First-principles data

Crystal & Space group & Functional & Remark & Energy relative to the NiAs type structure [meV/atom] \\
\hline
NbS & P-6m2 & PET-OMat-S (machine-learned potential) & - & 7.78 \\
B3 MgSe & - & DFT-HSE06 & doubtful: it includes the strain energy of another functional's geometry & -19.08 \\